DFT results

We ran GGA-PBEsol on a (100)-oriented slab of Co₂Ru (~9 Å thick ({10-12} of the parent hexagonal lattice), outermost Co replaced by Ir) and found that its electronic DOS in a window of about ±0.2 eV centered on the Fermi energy is 1.407 states/eV per atom, its spin polarization P close to the Fermi level is -8.74 % and its highest spin magnetic moment among all atomic sites is 1.475 μB.